Simulation summary

monoclinic HfO<sub>2</sub>, H<sub>i</sub> center, charge -1, atom: Hf with 1 H at 1.99 Å and 7 O at 2.05 to 2.31 Å, 2.0 Å from the defect by PBEsol ΔSCF on r²SCAN geometries (remark: such values missed their lab check, which had only other elements; the frozen core may make Hf's shifts 10 to 20% too large) => ΔBE(Hf 4f) vs. defect-free bulk -0.51 eV